DFT results

Ca<sub>6</sub>GeO<sub>18</sub>Ti<sub>5</sub> [P2<sub>1</sub>/c] by r²SCAN => magnetization M 0.00 μB/atom
6R-lead diiodide [R-3m], carriers: electrons by full matrix elements in PBEsol, on HSE06's bands => electron mobility μ<sub>e</sub> (full matrix elements) 38 cm2/V·s
SbTaTc [F-43m] by r²SCAN => magnetization M 0.00 μB/atom
GeIn<sub>2</sub>MgO<sub>6</sub> [R3] by r²SCAN => conduction-band effective mass 0.26 mₑ
C<sub>2</sub>Mg<sub>3</sub>O<sub>4</sub>Ti<sub>5</sub> [R-3m] by r²SCAN => density ρ 4.37 g/cm³, energy relative to the most stable decomposition products 68 meV atom⁻¹, cohesive energy E<sub>c</sub> 5.90 eV/atom, electronic DOS g(E<sub>F</sub>) 0.27 per eV per atom
LiMnS<sub>2</sub> [P2<sub>1</sub>/c] by r²SCAN => density ρ 3.23 g/cm³, energy relative to the most stable decomposition products 7 meV atom⁻¹, cohesive energy E<sub>c</sub> 3.84 eV/atom
Pd<sub>5</sub>Se<sub>2</sub>Tl<sub>2</sub> [P4/mmm] by r2SCAN+rVV10 => theoretical E<sub>gap</sub> 0.00 eV
Ti2PTe2 [R-3m] by PBEsol => ρ(300 K) for 8 nm × 8 nm wire 54.7 μΩ cm